Computed values

Compound & Symmetry & System & Theory & Calculated smallest direct gap [eV] & experimental value \\
\hline
tetragonal zirconia & - & (101) face, 8.8 Å slab & hybrid DFT (HSE06) & 5.439 & ZrO2 (tetragonal, P42/nmc): smallest direct gap = 5.87 eV (film, nanostructure, 5 nm layers in Al2O3 nanolaminate, Al2O3 absorption subtracted, optical transmission and reflection) \\
GeTiO3 & R-3 & - & hybrid DFT (HSE06) & 2.341 & - \\
SnHgSe2 & Cm & sheet, 1 layer & HSE06@PBE & 2.218 & - \\
strontium cadmium tin hydride SrCdSnH2 & P3m1 & (11-20) face, 11.9 Å slab & DFT (r2SCAN) & 0.877 & - \\
monoclinic aluminum niobate & - & (100) face, 17.4 Å slab & HSE06@PBE & 5.323 & - \\
barium hydride chloride & - & (100)-oriented slab, ~9 Å thick, outermost Ba replaced by Pb & PBE0@PBE & 3.741 & - \\
Sn3SSe2 & P-3m1 & (10-10) face, 10.8 Å slab & hybrid DFT (HSE06) & 0.530 & - \\
silver indium telluride & R3m & (11-20) face, 4.7 Å slab & DFT (PBE) & 1.481 & bulk AgInTe2 (I-42d): smallest direct gap = 1.12 eV (300 K, absorption) \\